Computed values

Within r2SCAN+rVV10, C16H13ClN2O3 (No. 9) is found to have an electric field gradient V_zz at Cl of 34.5 ×10²¹ V/m², a quadrupole asymmetry parameter for chlorine of 0.10, an abs(C_Q) for Cl of 68.2 MHz and a highest NQR transition frequency for Cl of 34.2 MHz.